Calculated properties

With r2SCAN meta-GGA, we obtain for amorphous indium gallium oxide (In:Ga = 1:5 in atomic ratio) with interstitial oxygen (at a site where it rests at charge 0 as a peroxide ion, with O bonded to Ga at 1.86 Å, Ga at 2.35 Å, and O bonded to Ga at 2.04 Å, Ga at 2.19 Å, In at 2.32 Å) (remark: a learned potential made the glass; not checked against measurements, and a related check on crystals missed; one site in one model; includes a lasting rearrangement of the glass) a (0/2−) CTL above the VBM of 0.99 eV.

With HSE06 hybrid DFT, we obtain for Ru on Cd's site in Mg3CdTe4 (space group P-43m) (an ordered alloy) (remark: spin-orbit coupling matters here, and is left out; less sure for a partly filled d or f shell; the host's gap may be too narrow) a (+/0) CTL above the VBM of 0.59 eV, a (+/0) CTL below the CBM of 2.16 eV, a (0/−) CTL above the VBM of 1.74 eV and a (0/−) CTL below the CBM of 1.02 eV.

Calculations on Ga-site Fe complexed with Ga-site Ge (Fe_Ga–Ge_Ga) in wurtzite gallium nitride (total spin moment of 5 μB in the +1 charge state and 4 μB in the 0 charge state) with DD-r2SCAN yield a (+/0) CTL above the VBM of 2.54 eV and a (+/0) CTL below the CBM of 1.15 eV.

With HSE06 hybrid DFT, we obtain for Nb on Ge's site in rutile GeO2 (space group P42/mnm) (net spin 0 μB at charge +1 and 1 μB at charge 0) a (+/0) CTL above the VBM of 2.88 eV and a (+/0) CTL below the CBM of 0.89 eV.

With r2SCAN+rVV10 with HSE06 band edges + a hydrogenic model with r2SCAN's band mass, we obtain for interstitial K in Bi3SbTe6 (space group R-3m) (an ordered alloy) (remark: a lower state may be missing; spin-orbit coupling matters here, and is left out; this method missed its lab check) a (+/0) CTL above the VBM of 0.70 eV and a (+/0) CTL below the CBM of 0.00 eV.

Calculations on Hf-site Mg complexed with O-site S (Mg_Hf–S_O) in monoclinic hafnium oxide (most stable configuration of each charge state) with r2SCAN meta-GGA (remark: its two charges lie on unlike sites or axes; not checked against measurements) yield a (2+/0) CTL above the VBM of 1.71 eV, a pressure coefficient of ε(+2/0) − E_V of 9 meV/GPa and a ∂(E_CBM − ε(+2/0))/∂P of -3 meV/GPa.

Calculations on Zr-site La complexed with Hf-site Y (La_Zr–Y_Hf) in ordered Hf0.5Zr0.5O2 (space group Pc) (alloy with ordered site occupancies, energetically preferred defect structure taken separately for each charge) with DD-r2SCAN (remark: the pair may not be bound; not checked against measurements) yield a (0/2−) CTL above the VBM of 1.38 eV, a pressure coefficient of ε(0/-2) − E_V of 4 meV/GPa and a ∂(E_CBM − ε(0/-2))/∂P of 10 meV/GPa.

With DD-r2SCAN, we obtain for the C interstitial (C_i) in zincblende gallium arsenide (most stable configuration of each charge state) (remark: the spin is unsure) a (+/0) CTL above the VBM of 0.43 eV, a pressure coefficient of ε(+1/0) − E_V of -4 meV/GPa and a ∂(E_CBM − ε(+1/0))/∂P of 118 meV/GPa.

With DD-RSH-CAM, we obtain for S-site Te (Te_S) in ordered ZnSe0.25S0.75 (space group P-43m) (alloy with ordered site occupancies) (remark: a charge may not be stable; not converged with the cell's size) a (2+/+) CTL above the VBM of 0.17 eV, a (2+/+) CTL below the CBM of 3.53 eV, a (+/0) CTL above the VBM of 0.36 eV and a (+/0) CTL below the CBM of 3.35 eV.

With r2SCAN with HSE06 band edges, we obtain for the Pt interstitial (Pt_i) in zincblende cadmium sulfide (remark: a lower state may be missing; spin-orbit coupling matters here, and is left out; less sure for a partly filled d or f shell) a (2+/+) CTL above the VBM of 0.35 eV, a (2+/+) CTL below the CBM of 1.75 eV, a (+/0) CTL above the VBM of 0.90 eV and a (+/0) CTL below the CBM of 1.21 eV.

Calculations on O-site C complexed with Zr-site Mg (C_O–Mg_Zr) in monoclinic zirconia (most stable configuration of each charge state) with r2SCAN meta-GGA (remark: its two charges lie on unlike sites or axes; not checked against measurements) yield a (4+/2+) CTL above the VBM of 1.77 eV, a pressure coefficient of ε(+4/+2) − E_V of -32 meV/GPa and a ∂(E_CBM − ε(+4/+2))/∂P of 32 meV/GPa.

With r2SCAN+rVV10 with HSE06 band edges, we obtain for Zn-site C (C_Zn) in ordered Mg0.5Zn0.5Se (space group P-4m2) (alloy with ordered site occupancies) (remark: a charge may not be stable; the host's gap may be too narrow) a (−/2−) CTL above the VBM of 2.91 eV and a (−/2−) CTL below the CBM of 0.03 eV.